Simulation summary

Compound & Symmetry & Method & Index of refraction (n) & Refractive index anisotropy (Δn) & measured \\
\hline
K$_{2}$SnAs$_{2}$S$_{6}$ & P$\bar{3}$, No. 147 & r2SCAN, of the electrons alone & 2.365 & 0.647 & - \\
LiTlO2 & I41/amd & r2SCAN, of the electrons alone & 2.439 & 0.156 & - \\
LuTiO3Cl & C2/m & r2SCAN, of the electrons alone, at long wavelengths & 2.090 & 0.121 & - \\
sodium hexafluorohafnate & P$\bar{3}$1m, No. 162 & r2SCAN, of the electrons alone, at long wavelengths & 1.416 & 0.005 & - \\
K$_{2}$YScO$_{4}$ & P2/m, No. 10 & r2SCAN, of the electrons alone, at long wavelengths & 1.866 & 0.154 & - \\
ScAl$_{2}$BC$_{2}$O$_{2}$ & P$\bar{3}$m1, No. 164 & r2SCAN, of the electrons alone, at long wavelengths & 2.152 & 0.093 & - \\
CaZn$_{2}$P$_{2}$ & P$\bar{3}$m1, No. 164 & r2SCAN, of the electrons alone, at long wavelengths & 3.110 & 0.066 & - \\
Li$_{3}$InP$_{2}$ & I$\bar{4}$2d, No. 122 & r2SCAN, of the electrons alone, at long wavelengths & 2.739 & 0.092 & - \\
V$_{2}$O$_{3}$(SO$_{4}$)$_{2}$ & P2$_{1}$/c, No. 14 & r2SCAN, of the electrons alone, at long wavelengths & 1.831 & 0.092 & - \\
Na$_{2}$TiO$_{3}$ & C2/m, No. 12 & HSE06, of the electrons alone, at long wavelengths & 1.844 & 0.306 & - \\
thorium silicate & I4$_{1}$/amd, No. 141 & r2SCAN, of the electrons alone, at long wavelengths & 1.872 & 0.058 & refractive index 1.8 (thorite, at 589 nm, anisotropic crystal) \\
lithium hexafluorobismuthate & R$\bar{3}$, No. 148 & r2SCAN, of the electrons alone, at long wavelengths & 1.527 & 0.000 & - \\
Nd$_{2}$Ti$_{2}$O$_{5}$Se$_{2}$ & I4/mmm, No. 139 & r2SCAN, of the electrons alone, at long wavelengths & 2.626 & 0.039 & - \\
Tl$_{2}$CuIn$_{3}$S$_{6}$ & R3m, No. 160 & r2SCAN, of the electrons alone, at long wavelengths & 3.117 & 0.196 & - \\
ordered CoAs$_{0.5}$P$_{1.5}$ & P2$_{1}$, No. 4 & r2SCAN, of the electrons alone, at long wavelengths & 4.721 & 0.191 & - \\
Ca8Si19O40F12 & P1 & PBEsol, of the electrons alone, at long wavelengths & 1.551 & 0.011 & - \\
CsVTeO6 & C2 & r2SCAN, of the electrons alone, at long wavelengths & 2.166 & 0.129 & - \\
calcium hexafluorozirconate & P4$_{2}$/m, No. 84 & PBEsol, of the electrons alone, at long wavelengths & 1.601 & 0.022 & - \\
rubidium trimolybdate & Pnma, No. 62 & r2SCAN, of the electrons alone, at long wavelengths & 1.872 & 0.275 & - \\
LiRaF$_{3}$ & P6$_{3}$/mmc, No. 194 & r2SCAN, of the electrons alone, at long wavelengths & 1.594 & 0.003 & - \\
zircon-type erbium orthovanadate & - & r2SCAN, of the electrons alone, at long wavelengths & 2.003 & 0.188 & - \\
YBi3O6 & Pmn21 & r2SCAN, of the electrons alone, at long wavelengths & 2.300 & 0.058 & - \\
AgI & Cm & r2SCAN, of the electrons alone, at long wavelengths & 2.329 & 0.157 & AgI (iodyrite, P63mc): size of the birefringence 0.01 (single crystal, at 589 nm); AgI (phase not stated): refractive index 2.2 \\
Ca2NiTiO6 & C2/m & r2SCAN, of the electrons alone, at long wavelengths & 3.091 & 0.084 & - \\
Pb$_{2}$HoSbO$_{6}$ & P2$_{1}$/c, No. 14 & r2SCAN, of the electrons alone, at long wavelengths & 2.294 & 0.023 & - \\
Na$_{3}$LuF$_{6}$ & Ia$\bar{3}$, No. 206 & r2SCAN, of the electrons alone, at long wavelengths & 1.372 & 0.000 & - \\
ErSc3O6 & R3 & r2SCAN, of the electrons alone, at long wavelengths & 2.064 & 0.067 & - \\
Ca2SbO3(OH)3 & Pmn21 & r2SCAN, of the electrons alone, at long wavelengths & 1.772 & 0.035 & - \\
BaSiN$_{2}$ & Cccm, No. 66 & r2SCAN, of the electrons alone, at long wavelengths & 2.191 & 0.078 & - \\
RbSrBeF$_{5}$ & P3m1, No. 156 & r2SCAN, of the electrons alone, at long wavelengths & 1.451 & 0.011 & - \\
K$_{2}$Li(SCN)$_{3}$ & Pna2$_{1}$, No. 33 & r2SCAN, of the electrons alone, at long wavelengths & 1.637 & 0.028 & - \\
NaLi2Sb & R3m & r2SCAN, of the electrons alone, at long wavelengths & 2.863 & 0.028 & - \\